{"compound": "trigonal Nb3Fe7CoAl", "space_group": "P3m1", "system": "neutral antisite Al on the Fe sublattice (next to 6 Fe), 36-atom supercell, referenced to the pure elements", "method": "r²SCAN", "remark": "not the ground state", "formation enthalpy [eV]": -0.90}
{"compound": "Nb8Ge", "space_group": "Fmmm", "system": "(100) surface, 9.2 Å film", "method": "r²SCAN", "D(E) averaged from about 0.2 eV below to about 0.2 eV above EF [states/eV per atom]": 1.056}
{"compound": "MgSO4", "space_group": "I-4", "system": "Se substituting for S, 1 in 4", "method": "r²SCAN", "median photon energy of the optical transitions [eV]": 13.01}
{"compound": "orthorhombic MgZrN2(100) slab", "space_group": "Pnma", "system": "9.6 Å thin film", "method": "TM", "calculated direct gap Eg,dir [eV]": 1.826}
{"compound": "monoclinic BaLaAgS3(010) slab", "space_group": "P2_1/m", "system": "6.4 Å thin film", "method": "r²SCAN", "E_vac − E_CBM [eV]": 2.60}
{"compound": "cubic Li9NS3", "space_group": "Pm-3m", "system": "Co replacing Li (8-fold site), 1 out of 36", "method": "HSE06", "calculated widest gap in the density of states around EF [eV]": 2.166, "calculated occupied-unoccupied gap [eV]": 2.166, "total spin moment ms of the cell [μB]": 2, "maximum local spin moment [μB]": 1.892}
{"compound": "Mn3B4", "space_group": "Immm", "system": "(100) surface, 7.3 Å film", "method": "PBEsol", "specific surface energy [J/m2]": 3.41}
{"compound": "monoclinic BaSrCrO4(010) slab", "space_group": "P2_1/m", "system": "11.5 Å thin film", "method": "r²SCAN", "net spin moment [Bohr magnetons per atom]": 0.29}
{"compound": "orthorhombic IrCuAl2", "space_group": "Cmme", "system": "Si replacing Al (12-fold site), 1 out of 24", "method": "LDA", "remark": "doubtful: it includes the strain energy of another functional's geometry", "substitution energy E_sub [eV]": 0.77}
{"compound": "CoNi5Ga2", "space_group": "I4/mmm", "method": "SCAN", "net spin moment [Bohr magnetons per atom]": 0.39}
{"compound": "MgLaRhSi2", "space_group": "I-4m2", "system": "(100) surface, 10.3 Å film", "method": "r2SCAN+SOC", "remark": "doubtful: it includes the strain energy of another functional's geometry", "specific surface energy [J/m2]": 1.47}
{"compound": "rhombohedral Mg2YCu2Ge2", "space_group": "R-3m", "system": "As replacing Ge, 1 out of 14", "method": "PBEsol", "D(E) averaged from about 0.4 eV below to about 0.4 eV above EF [states/eV per atom]": 0.223}